Computed values

| crystal | symmetry | theory | remark | energy of mixing from HMgOF and HHgOF in the Pmn21 structure [meV/atom] |
|---|---|---|---|---|
| H2MgHgO2F2 | Pm | SevenNet-0+D3(BJ) (machine-learned potential) | doubtful: the cell and its end members may not have kept one structure | 24.22 |